First-principles data

Crystal; Space group; Method; Result
NaSc4Se5; R-3m, No. 166; r²SCAN+rVV10; "energy width ΔE of the transparent range above the lowest plasmon resonance 0.00 eV; width of the photon-energy interval showing hyperbolic behaviour 0.27 eV; chroma C* 24; L* 38; CIELAB a* 11; CIE b* -22"
Pd4Se; P-421c, No. 114; r²SCAN; atomic volume 15.8 A^3/atom